scalar-relativistic r²SCAN run on free pair of neutral hafnium and mercury atoms, lowest electronic state found, unrestricted calculation finished: expectation value of the S² operator with the atoms 1.6 Å apart = 6.01, expectation value of the S² operator with the atoms 1.8 Å apart = 6.01, expectation value of the S² operator with the atoms 2 Å apart = 6.01, expectation value of the S² operator with the atoms 2.2 Å apart = 2.14, expectation value of the S² operator with the atoms 2.4 Å apart = 2.15, expectation value of the S² operator with the atoms 2.6 Å apart = 2.15